DFT results

LaBiScAlO6 [R3, #146] by DFT-PBE (remark: doubtful: it includes the strain energy of another functional's geometry) -> enthalpy of mixing ΔH_mix from the R3 end members Bi2ScAlO6 and La2ScAlO6 7.216 meV/atom